Relaxed structures from a DFT study of Hf on Au's site at the 1/2⟨110⟩ 60° dislocation in Au (Fm-3m)

They can include metastable forms and reference structures, such as a clean host or a free molecule. Learned potentials proposed many of the starting structures, and made any amorphous part.

The defect in the dipole's cell (Au629Hf), relaxed in PBEsol with the first 426 atoms held:
630
Lattice="43.9403 0 -0.7218 1.2405 28.2963 0.7132 0 0 8.6613" pbc="T T T"
Au 20.598 1.246 -0.286
Au 27.482 3.318 -0.309
Au 32.586 3.256 -0.284
Au 22.343 3.484 -0.265
Au 42.462 10.467 -0.264
Au 44.093 12.923 -0.321
Au 37.706 3.279 -0.156
Au 29.203 5.614 -0.243
Au 34.266 5.583 -0.192
Au 24.117 5.735 -0.234
Au 30.933 7.942 -0.177
Au 25.957 8.037 -0.189
Au 40.888 8.031 -0.162
Au 41.219 1.049 -0.068
Au 39.33 5.637 -0.109
Au 35.922 7.942 -0.146
Au 42.842 3.41 -0.025
Au 19.93 20.302 0.224
Au 3.418 10.666 0.269
Au 1.867 8.208 0.388
Au 1.799 15.387 0.369
Au 20.11 27.293 0.397
Au 0.494 5.775 0.713
Au 44.384 24.811 0.692
Au 2.457 1.239 0.805
Au 4.097 3.591 0.917
Au 23.183 1.144 1.118
Au 7.662 1.351 1.085
Au 30.035 3.273 1.136
Au 18.012 1.334 1.193
Au 12.848 1.4 1.218
Au 35.143 3.259 1.212
Au 24.919 3.391 1.15
Au 19.751 3.582 1.217
Au 31.735 5.588 1.218
Au 26.666 5.664 1.198
Au 21.545 5.822 1.233
Au 5.761 5.899 1.224
Au 43.357 8.107 1.224
Au 40.011 10.398 1.245
Au 41.647 12.837 1.196
Au 43.294 15.285 1.17
Au 38.634 0.983 1.28
Au 9.334 3.659 1.262
Au 14.542 3.7 1.284
Au 36.798 5.597 1.295
Au 16.305 5.97 1.303
Au 33.429 7.931 1.283
Au 28.44 7.978 1.257
Au 38.409 7.977 1.301
Au 23.492 8.119 1.263
Au 18.646 8.322 1.307
Au 25.274 10.454 1.323
Au 43.805 1.14 1.448
Au 40.27 3.332 1.357
Au 41.872 5.698 1.374
Au 11.007 5.981 1.366
Au 9.122 8.33 1.445
Au 13.89 8.419 1.369
Au 20.42 10.669 1.357
Au 15.572 10.831 1.417
Au 22.11 13.006 1.426
Au 10.721 10.801 1.496
Au 12.356 13.234 1.533
Au 17.24 13.196 1.471
Au 18.917 15.545 1.533
Au 4.005 22.616 1.545
Au 2.067 27.171 1.468
Au 5.866 10.718 1.619
Au 7.485 13.149 1.627
Au 9.132 15.587 1.625
Au 14.023 15.634 1.564
Au 20.619 17.889 1.6
Au 10.79 18.008 1.618
Au 15.715 18.008 1.606
Au 7.477 20.34 1.625
Au 12.456 20.394 1.639
Au 9.081 22.722 1.625
Au 5.604 24.982 1.56
Au 7.237 27.334 1.633
Au 4.296 8.295 1.67
Au 4.246 15.476 1.737
Au 5.88 17.917 1.686
Au 2.531 20.204 1.712
Au 17.445 20.357 1.665
Au 14.144 22.739 1.703
Au 19.211 22.674 1.725
Au 10.732 25.063 1.705
Au 0.971 10.565 1.813
Au 2.598 13.026 1.765
Au 0.98 17.745 1.847
Au 20.953 24.951 1.775
Au 15.841 25.058 1.786
Au 22.688 27.201 1.808
Au 12.407 27.382 1.825
Au 17.54 27.356 1.858
Au 43.414 27.073 2.108
Au 1.488 3.501 2.22
Au 3.093 5.848 2.314
Au 5.052 1.319 2.366
Au 20.598 1.246 2.601
Au 10.262 1.38 2.627
Au 27.482 3.318 2.578
Au 32.586 3.256 2.603
Au 22.343 3.484 2.622
Au 6.723 3.623 2.591
Au 29.203 5.614 2.644
Au 42.462 10.467 2.623
Au 44.093 12.923 2.566
Au 44.024 20.101 2.555
Au 15.429 1.388 2.66
Au 37.706 3.279 2.731
Au 11.938 3.695 2.737
Au 17.148 3.66 2.698
Au 34.266 5.583 2.695
Au 24.117 5.735 2.653
Au 18.942 5.908 2.709
Au 30.933 7.942 2.711
Au 35.922 7.942 2.741
Au 25.957 8.037 2.698
Au 40.888 8.031 2.725
Au 21.054 8.219 2.725
Au 41.219 1.049 2.819
Au 39.33 5.637 2.779
Au 8.383 5.939 2.796
Au 13.651 5.997 2.784
Au 11.514 8.386 2.846
Au 16.263 8.397 2.781
Au 22.843 10.556 2.78
Au 17.998 10.77 2.828
Au 42.842 3.41 2.863
Au 13.146 10.839 2.897
Au 19.678 13.114 2.891
Au 14.798 13.238 2.943
Au 1.439 22.538 2.922
Au 3.031 24.902 2.941
Au 6.713 8.3 2.967
Au 8.297 10.752 2.992
Au 9.92 13.196 3.019
Au 11.576 15.624 3.033
Au 16.472 15.608 2.99
Au 18.173 17.963 3.049
Au 6.548 22.679 3.028
Au 4.653 27.264 2.984
Au 5.044 13.1 3.134
Au 6.69 15.538 3.118
Au 8.333 17.971 3.086
Au 13.252 18.023 3.052
Au 4.998 20.283 3.091
Au 19.93 20.302 3.111
Au 9.963 20.378 3.069
Au 14.952 20.387 3.098
Au 11.613 22.74 3.112
Au 8.168 25.039 3.072
Au 3.418 10.666 3.156
Au 3.428 17.845 3.199
Au 16.676 22.719 3.165
Au 18.393 25.019 3.232
Au 13.289 25.069 3.204
Au 9.827 27.364 3.191
Au 1.867 8.208 3.275
Au 1.799 15.387 3.256
Au 20.11 27.293 3.284
Au 14.975 27.384 3.3
Au 0.494 5.775 3.6
Au 44.384 24.811 3.579
Au 2.457 1.239 3.692
Au 4.097 3.591 3.804
Au 23.183 1.144 4.005
Au 7.662 1.351 3.972
Au 30.035 3.273 4.023
Au 24.919 3.391 4.037
Au 18.012 1.334 4.08
Au 12.848 1.4 4.105
Au 35.143 3.259 4.099
Au 19.751 3.582 4.104
Au 9.334 3.659 4.149
Au 31.735 5.588 4.105
Au 26.666 5.664 4.085
Au 21.545 5.822 4.12
Au 5.761 5.899 4.111
Au 28.44 7.978 4.144
Au 43.357 8.107 4.111
Au 40.011 10.398 4.132
Au 41.647 12.837 4.083
Au 43.294 15.285 4.057
Au 38.634 0.983 4.167
Au 40.27 3.332 4.244
Au 14.542 3.7 4.171
Au 36.798 5.597 4.182
Au 16.305 5.97 4.191
Au 33.429 7.931 4.17
Au 38.409 7.977 4.188
Au 23.492 8.119 4.15
Au 18.646 8.322 4.194
Au 25.274 10.454 4.21
Au 20.42 10.669 4.245
Au 43.805 1.14 4.335
Au 41.872 5.698 4.261
Au 11.007 5.981 4.253
Au 9.122 8.33 4.332
Au 13.89 8.419 4.257
Au 15.572 10.831 4.304
Au 22.11 13.006 4.313
Au 10.721 10.801 4.383
Au 12.356 13.234 4.42
Au 17.24 13.196 4.358
Au 18.917 15.545 4.42
Au 4.005 22.616 4.433
Au 5.604 24.982 4.447
Au 2.067 27.171 4.355
Au 5.866 10.718 4.506
Au 7.485 13.149 4.514
Au 9.132 15.587 4.512
Au 14.023 15.634 4.451
Au 20.619 17.889 4.487
Au 10.79 18.008 4.505
Au 15.715 18.008 4.493
Au 7.477 20.34 4.512
Au 12.456 20.394 4.526
Au 9.081 22.722 4.512
Au 7.237 27.334 4.52
Au 4.296 8.295 4.557
Au 4.246 15.476 4.624
Au 5.88 17.917 4.573
Au 2.531 20.204 4.599
Au 17.445 20.357 4.552
Au 14.144 22.739 4.59
Au 19.211 22.674 4.612
Au 10.732 25.063 4.592
Au 0.971 10.565 4.7
Au 2.598 13.026 4.652
Au 0.98 17.745 4.734
Au 20.953 24.951 4.662
Au 15.841 25.058 4.673
Au 22.688 27.201 4.695
Au 12.407 27.382 4.712
Au 17.54 27.356 4.746
Au 43.414 27.073 4.996
Au 1.488 3.501 5.107
Au 3.093 5.848 5.201
Au 5.052 1.319 5.253
Au 44.024 20.101 5.442
Au 20.598 1.246 5.488
Au 10.262 1.38 5.514
Au 15.429 1.388 5.547
Au 27.482 3.318 5.465
Au 32.586 3.256 5.49
Au 22.343 3.484 5.51
Au 6.723 3.623 5.478
Au 29.203 5.614 5.531
Au 24.117 5.735 5.54
Au 42.462 10.467 5.51
Au 44.093 12.923 5.453
Au 37.706 3.279 5.618
Au 11.938 3.695 5.624
Au 17.148 3.66 5.586
Au 34.266 5.583 5.582
Au 18.942 5.908 5.596
Au 30.933 7.942 5.598
Au 35.922 7.942 5.628
Au 25.957 8.037 5.586
Au 40.888 8.031 5.612
Au 21.054 8.219 5.612
Au 41.219 1.049 5.706
Au 39.33 5.637 5.666
Au 8.383 5.94 5.683
Au 13.651 5.997 5.671
Au 11.514 8.386 5.733
Au 16.263 8.397 5.668
Au 22.843 10.556 5.667
Au 17.998 10.77 5.715
Au 42.842 3.41 5.75
Au 13.145 10.839 5.784
Au 19.678 13.114 5.778
Au 14.798 13.238 5.83
Au 1.439 22.538 5.809
Au 3.031 24.902 5.828
Au 6.713 8.3 5.855
Au 8.297 10.752 5.879
Au 9.92 13.196 5.906
Au 11.576 15.624 5.92
Au 16.472 15.608 5.877
Au 13.252 18.023 5.939
Au 18.173 17.963 5.936
Au 6.548 22.679 5.916
Au 4.653 27.264 5.871
Au 3.418 10.666 6.043
Au 5.044 13.1 6.021
Au 6.69 15.538 6.005
Au 8.333 17.971 5.973
Au 4.998 20.283 5.978
Au 19.93 20.302 5.998
Au 9.963 20.378 5.956
Au 14.952 20.387 5.985
Au 11.613 22.74 5.999
Au 8.168 25.039 5.959
Au 1.799 15.387 6.143
Au 3.428 17.845 6.086
Au 16.676 22.719 6.052
Au 18.393 25.019 6.119
Au 13.289 25.069 6.091
Au 9.827 27.364 6.078
Au 1.867 8.208 6.162
Au 20.11 27.293 6.171
Au 14.975 27.384 6.187
Au 0.494 5.775 6.487
Au 44.384 24.811 6.466
Au 2.457 1.239 6.579
Au 4.097 3.591 6.692
Au 23.183 1.144 6.893
Au 7.662 1.351 6.859
Au 30.035 3.273 6.91
Au 24.919 3.391 6.925
Au 43.294 15.285 6.944
Au 18.012 1.334 6.968
Au 12.848 1.4 6.992
Au 35.143 3.259 6.987
Au 19.751 3.582 6.991
Au 9.334 3.659 7.037
Au 31.735 5.588 6.992
Au 26.666 5.664 6.973
Au 21.545 5.822 7.007
Au 5.761 5.899 6.998
Au 28.44 7.978 7.031
Au 23.492 8.119 7.038
Au 43.357 8.107 6.999
Au 40.011 10.398 7.019
Au 41.647 12.837 6.971
Au 38.634 0.983 7.053
Au 40.27 3.332 7.131
Au 14.542 3.7 7.058
Au 36.798 5.597 7.069
Au 41.872 5.698 7.149
Au 11.007 5.981 7.14
Au 16.305 5.97 7.078
Au 33.429 7.931 7.057
Au 38.409 7.977 7.075
Au 18.646 8.322 7.081
Au 13.89 8.419 7.144
Au 25.274 10.454 7.098
Au 20.42 10.669 7.131
Au 43.805 1.14 7.223
Au 9.122 8.33 7.219
Au 15.572 10.831 7.191
Au 22.11 13.006 7.2
Au 17.24 13.196 7.245
Au 2.067 27.171 7.242
Au 10.721 10.801 7.27
Au 12.356 13.234 7.307
Au 18.917 15.545 7.307
Au 14.023 15.634 7.338
Au 4.005 22.616 7.32
Au 5.604 24.982 7.334
Au 4.296 8.295 7.444
Au 5.866 10.718 7.393
Au 7.485 13.149 7.402
Au 9.132 15.587 7.399
Au 20.619 17.889 7.374
Au 10.79 18.008 7.392
Au 15.715 18.008 7.38
Au 7.477 20.34 7.399
Au 12.456 20.394 7.413
Au 17.445 20.357 7.439
Au 9.081 22.722 7.399
Au 7.237 27.334 7.407
Au 2.598 13.026 7.539
Au 4.246 15.476 7.511
Au 5.88 17.917 7.461
Au 2.531 20.204 7.486
Au 14.144 22.739 7.477
Au 19.211 22.674 7.499
Au 20.953 24.951 7.549
Au 10.732 25.063 7.479
Au 0.971 10.565 7.586
Au 0.98 17.745 7.621
Au 15.841 25.058 7.56
Au 22.688 27.201 7.582
Au 12.407 27.382 7.599
Au 17.54 27.356 7.633
Au 43.414 27.073 7.883
Au 1.488 3.502 7.994
Au 5.052 1.319 8.14
Au 3.093 5.848 8.088
Au 44.024 20.101 8.33
Au 10.262 1.38 8.401
Au 15.429 1.388 8.434
Au 6.723 3.623 8.365
Au 11.938 3.695 8.511
Au 17.148 3.66 8.472
Au 18.942 5.908 8.483
Au 21.054 8.219 8.499
Au 8.383 5.939 8.569
Au 13.651 5.997 8.558
Au 11.514 8.386 8.62
Au 16.263 8.397 8.555
Au 22.843 10.556 8.554
Au 17.998 10.77 8.602
Au 6.713 8.3 8.741
Au 13.146 10.839 8.671
Au 19.678 13.114 8.665
Au 14.798 13.238 8.717
Au 1.439 22.538 8.695
Au 3.031 24.902 8.715
Au 8.297 10.752 8.766
Au 9.92 13.196 8.793
Au 11.576 15.624 8.807
Au 16.472 15.608 8.764
Au 13.252 18.023 8.826
Au 18.173 17.963 8.823
Au 9.963 20.378 8.843
Au 6.548 22.679 8.802
Au 8.168 25.039 8.846
Au 4.653 27.264 8.757
Au 5.044 13.1 8.908
Au 6.69 15.538 8.892
Au 8.333 17.971 8.86
Au 4.998 20.283 8.865
Au 14.952 20.387 8.872
Au 11.613 22.74 8.886
Au 16.676 22.719 8.939
Au 3.428 17.845 8.973
Au 18.393 25.019 9.006
Au 13.289 25.069 8.977
Au 9.827 27.364 8.965
Au 14.975 27.384 9.074
Au 30.898 0.948 -0.377
Au 25.761 1.048 -0.36
Au 36.048 0.959 -0.276
Au 37.559 10.347 -0.157
Au 39.203 12.779 -0.186
Au 40.847 15.213 -0.201
Au 42.472 17.645 -0.219
Au 32.637 10.305 -0.127
Au 27.72 10.374 -0.126
Au 29.424 12.728 -0.066
Au 34.316 12.699 -0.105
Au 35.972 15.12 -0.087
Au 37.601 17.565 -0.06
Au 24.541 12.892 -0.036
Au 31.097 15.1 -0.018
Au 26.217 15.225 0.033
Au 32.746 17.51 0.027
Au 39.182 20.019 -0.032
Au 21.352 15.45 0.074
Au 27.889 17.563 0.097
Au 23.047 17.787 0.142
Au 29.614 19.931 0.139
Au 34.379 19.931 0.08
Au 32.237 22.325 0.138
Au 37.495 22.377 0.125
Au 24.827 20.126 0.202
Au 26.938 22.431 0.213
Au 33.944 24.639 0.194
Au 28.728 24.675 0.218
Au 21.76 22.61 0.272
Au 39.152 24.696 0.319
Au 23.53 24.862 0.303
Au 30.443 26.947 0.265
Au 35.618 26.946 0.293
Au 25.273 27.097 0.324
Au 40.82 27 0.544
Au 42.774 22.47 0.579
Au 33.469 0.942 1.095
Au 28.329 0.986 1.062
Au 30.176 10.324 1.317
Au 35.101 10.31 1.305
Au 36.761 12.73 1.305
Au 38.408 15.166 1.304
Au 40.029 17.597 1.315
Au 41.603 20.021 1.267
Au 31.87 12.695 1.362
Au 26.979 12.793 1.391
Au 33.539 15.08 1.4
Au 35.175 17.514 1.436
Au 28.656 15.139 1.453
Au 23.784 15.338 1.498
Au 30.315 17.496 1.52
Au 32 19.914 1.53
Au 36.792 19.985 1.497
Au 25.469 17.672 1.565
Au 27.217 20.019 1.629
Au 34.885 22.345 1.564
Au 29.551 22.369 1.621
Au 31.323 24.644 1.647
Au 22.382 20.225 1.655
Au 40.114 22.419 1.679
Au 24.324 22.525 1.694
Au 36.543 24.663 1.658
Au 26.12 24.761 1.706
Au 33.024 26.931 1.705
Au 27.856 27.008 1.73
Au 38.209 26.969 1.827
Au 41.775 24.727 1.987
Au 30.899 0.944 2.51
Au 25.76 1.05 2.529
Au 36.045 0.957 2.611
Au 37.558 10.345 2.73
Au 39.203 12.777 2.701
Au 40.849 15.213 2.687
Au 42.475 17.646 2.667
Au 32.637 10.303 2.76
Au 27.719 10.374 2.761
Au 29.423 12.726 2.822
Au 34.32 12.681 2.784
Au 35.973 15.119 2.799
Au 37.598 17.565 2.824
Au 24.541 12.891 2.85
Au 31.101 15.091 2.871
Au 26.218 15.225 2.919
Au 32.751 17.492 2.92
Au 39.211 20.018 2.853
Au 21.353 15.451 2.961
Au 27.887 17.569 2.984
Au 23.049 17.786 3.03
Au 29.62 19.941 3.025
Au 34.376 19.939 2.97
Au 32.218 22.339 3.024
Au 37.501 22.379 3.011
Au 24.796 20.125 3.086
Au 26.92 22.436 3.103
Au 33.929 24.632 3.075
Au 28.719 24.684 3.111
Au 21.755 22.608 3.16
Au 39.154 24.698 3.205
Au 23.528 24.861 3.19
Au 35.61 26.941 3.181
Au 30.43 26.966 3.151
Au 25.273 27.097 3.212
Au 40.821 26.999 3.431
Au 42.777 22.469 3.466
Au 33.467 0.942 3.982
Au 28.329 0.983 3.956
Au 30.175 10.324 4.205
Au 35.102 10.307 4.199
Au 36.761 12.73 4.193
Au 38.408 15.167 4.191
Au 40.028 17.598 4.2
Au 41.607 20.022 4.167
Au 31.87 12.694 4.25
Au 26.979 12.794 4.279
Au 28.655 15.14 4.341
Au 33.538 15.088 4.281
Au 35.173 17.518 4.32
Au 23.786 15.337 4.385
Au 30.316 17.496 4.387
Au 36.79 19.983 4.357
Au 34.889 22.347 4.44
Au 25.469 17.673 4.455
Au 31.991 19.922 4.465
Au 27.209 20.017 4.488
Au 29.551 22.374 4.498
Au 31.323 24.648 4.52
Au 36.546 24.663 4.544
Au 22.384 20.226 4.555
Au 40.112 22.418 4.565
Au 24.329 22.525 4.581
Au 26.123 24.76 4.599
Au 33.024 26.929 4.595
Au 27.857 27.005 4.619
Au 38.211 26.969 4.714
Au 41.774 24.726 4.874
Au 30.898 0.947 5.397
Au 25.761 1.047 5.415
Au 36.049 0.958 5.498
Au 32.637 10.303 5.647
Au 37.559 10.347 5.618
Au 27.72 10.374 5.648
Au 39.203 12.779 5.589
Au 40.847 15.214 5.574
Au 42.472 17.645 5.555
Au 29.422 12.729 5.71
Au 34.316 12.699 5.669
Au 24.541 12.892 5.737
Au 35.973 15.121 5.684
Au 37.6 17.567 5.709
Au 39.181 20.02 5.741
Au 31.097 15.099 5.761
Au 26.218 15.225 5.807
Au 21.353 15.451 5.848
Au 32.743 17.516 5.816
Au 27.891 17.565 5.871
Au 23.047 17.787 5.918
Au 29.606 19.937 5.908
Au 34.38 19.943 5.861
Au 32.239 22.333 5.908
Au 37.493 22.377 5.899
Au 24.828 20.127 5.973
Au 26.944 22.43 5.994
Au 21.762 22.61 6.047
Au 33.947 24.639 5.958
Au 28.729 24.673 6.007
Au 30.443 26.946 6.039
Au 39.151 24.695 6.092
Au 23.531 24.861 6.078
Au 35.619 26.946 6.068
Au 25.273 27.096 6.1
Au 40.82 26.999 6.319
Au 42.775 22.467 6.353
Au 28.333 0.978 6.84
Au 33.468 0.944 6.869
Au 41.595 20.02 7.047
Au 30.176 10.326 7.091
Au 35.1 10.315 7.082
Au 31.87 12.696 7.136
Au 36.761 12.731 7.079
Au 38.407 15.169 7.078
Au 40.027 17.598 7.088
Au 26.975 12.789 7.166
Au 28.653 15.138 7.228
Au 33.535 15.095 7.17
Au 35.186 17.51 7.204
Au 23.785 15.338 7.272
Au 30.329 17.533 7.286
Au 25.469 17.671 7.34
Hf 31.993 19.927 7.323
Au 36.775 19.987 7.26
Au 34.869 22.347 7.338
Au 27.227 20.015 7.393
Au 22.395 20.227 7.435
Au 29.635 22.354 7.391
Au 31.352 24.643 7.415
Au 36.542 24.658 7.433
Au 40.112 22.417 7.453
Au 24.334 22.524 7.468
Au 26.126 24.759 7.483
Au 33.032 26.935 7.481
Au 27.861 27.005 7.505
Au 38.212 26.967 7.601
Au 41.773 24.726 7.76
